A surface Si atom (bonded to 4 O; 1.5 Å below the surface's top heavy atom; one of 4 alike) of α-cristobalite SiO2(101) with 4.9 Si-H per nm² was studied in r²SCAN+rVV10, where its shortest bond length Si-O equals 1.61 Å and its longest bond length Si-O equals 1.62 Å.